DFT results

HSE06 (relaxed in HSE06) predicts that interstitial H2 in an amorphous In–Ga–Zn oxide with atomic ratio In:Ga:Zn = 3:2:1 (EF at the conduction band minimum, H2 gas reservoir, average for sites adjoining voids) (remark: a learned potential made the glass; not checked against measurements) has a formation energy (charge 0, where H2 stays whole) of 0.29 eV. DD-PBE0 gives interstitial N2 in an amorphous In–Ga–Zn oxide with atomic ratio In:Ga:Zn = 3:1:1 (relative to N2 gas with EF at the conduction band minimum, for a void-adjacent site whose q = 0 configuration is molecular N2 with neither N metal-bound) (remark: a learned potential made the glass; not checked against measurements; without dispersion; one site in one model) a formation energy (charge 0) of 0.87 eV. rev-vdW-DF2 predicts that CCHCHCHCC adsorbed on Mo(321) (remark: this method missed its lab check) has a formation energy (against CH4(g) and H2(g)) of 4.39 eV. optB88-vdW//rev-vdW-DF2 predicts that Rh(cyclo[CH2CH2CHCHCH2CHCHCH])Cp adsorbed on Rh(211) (remark: the same calculation in rev-vdW-DF2 missed its lab check; some starts fell apart, so it may be short-lived) has a formation energy (against Rh(s), CH4(g) and H2(g)) of 10.18 eV. r2SCAN gives an O vacancy near the interface of monoclinic HfO2 with its (001) face on amorphous SiO2 (4.6 Å into the amorphous SiO2 from interface 2, at a site bonded to 2 Si, Fermi level at the VBM of monoclinic HfO2, against O2 molecules) (remark: one site in one model; not converged with the cell's size; not checked against measurements) a formation energy (charge +2) of 3.57 eV. r2SCAN predicts that interstitial F in amorphous In-Ga-Zn oxide (In:Ga:Zn = 1:4:1) (at a site where it rests at charge -1 as a fluoride ion, with F bonded to In at 2.19 Å, In at 2.21 Å, Fermi level at the conduction band minimum, against ½F2) (remark: a learned potential made the glass; not checked against measurements; one site in one model) has a formation energy (charge -1) of -3.72 eV. r2SCAN+rVV10//rev-vdW-DF2 gives Si atom adsorbed on the Al/Rh-terminated (110) surface of RhAl (remark: the same calculation in rev-vdW-DF2 missed its lab check) a formation energy (against SiH4(g) and H2(g)) of -0.41 eV. r2SCAN gives one added water molecule (whole or as two hydroxyls) in amorphous In-Ga-Zn oxide (In:Ga:Zn = 4:1:1) (at a site beside a void where it rests at charge 0 as two hydroxyls, with O bonded to Ga at 1.86 Å, In at 2.19 Å, and O bonded to Zn at 2.10 Å, In at 2.25 Å, In at 2.27 Å, Fermi level at the conduction band minimum, against water vapour) (remark: a learned potential made the glass; not checked against measurements, and a related check on crystals missed; without dispersion; one site in one model) a formation energy (charge 0) of -1.04 eV.